compound & symmetry & case & functional & remark & calculated energy band gap [eV] \\
\hline
UCu2As2(11-20) & P-3m1, #164 & d_slab = 4.0 Å & HSE06 & doubtful & 0.69 \\
Zn2GeTe4(101) & I-42m, #121 & d_slab = 21.3 Å & HSEsol & - & 1.48 \\
BaPdO3(10-10) & P63mc, #186 & d_slab = 4.9 Å & HISS & - & 3.91 \\
K2CdO2(010) & Pbcn, #60 & d_slab = 6.1 Å & r2SCAN+D3(BJ)-ATM & doubtful: the cells may differ in a second way, such as a distortion that only some of them made, so their differences needn't come from the stated change & 0.98 \\